Simulation summary

## trigonal CsTlZn$_{2}$Sb$_{2}$ (P$\bar{3}$m1), (11$\bar{2}$0)-oriented surface, 11.3 Å thick film
DFT (LDA) results
ionization potential: 3.72 eV

## zeta′-Au$_{5}$Sn, vanadium atom occupying a Sn lattice site, substituted fraction x = 1/4
DFT (LDA) results
remark: doubtful: it includes the strain energy of another functional's geometry
substitution energy: 1.08 eV

## Am4As3P (Pm-3m)
DFT-PBEsol results
Poisson's ratio (Hill average): 0.250
longitudinal speed of sound in a polycrystal: 3.605 km/s
transverse speed of sound in a polycrystal: 2.082 km/s
elastic Debye temperature: 238.6 K

## KBO2 (R-3c), Sn substituting for B, 1 in 12
PBEsol+D3(BJ) results
net spin moment of the cell: 1 μB
largest spin moment on one atom: 0.334 μB